Ti_Si substitutional defect at the Σ9 (221)/[1-10] symmetric tilt GB in fluorite CoSi2, with 0.79 solute atoms per square nanometre by RPBE (remark: not checked against measurements) → minimum E_seg with respect to an equivalent bulk CoSi2 site (negative if bound) -1.22 eV